crystal, space group, case, method, remark, result
orthorhombic MgO₄Zn₃, Amm2, "(010)-oriented surface, film 7.9 angstroms in thickness", PBE+D3, -, VBM depth below vacuum 5.88 eV
sulvanite-type copper niobium sulfide, -, "neutral Nb on the Cu site, relative to the pure elements, supercell of 32 atoms", PBE, doubtful: it includes the strain energy of another functional's geometry, formation energy E_f 1.09 eV
orthorhombic PdSn₄, Ccce, "(001)-oriented surface, film 9.8 angstroms in thickness", LDA, -, workfunction 4.35 eV
orthorhombic As₂FeKMn, Cmme, "(110)-oriented surface, film 4.9 angstroms in thickness", PET-OMat-S (machine-learned potential), -, specific surface energy 0.79 J/m²
rhombohedral MgZrO₃ (magnesium zirconium trioxide), R3c, "(112̄0)-oriented surface, film 8.0 angstroms in thickness", PBE, -, specific surface energy 1.42 J/m²
rock-salt indium monophosphide, Fm3̄m, "(001)-oriented surface, film 8.2 angstroms in thickness", PBEsol, -, electronic DOS in a window of about ±0.2 eV centered on the Fermi energy 0.567 states/eV per atom
Al₃BN₄, -, sheet, PBEsol, -, VBM depth below vacuum 5.44 eV
MgZn5O6, P31m, -, PBE, -, θD^el 418.1 K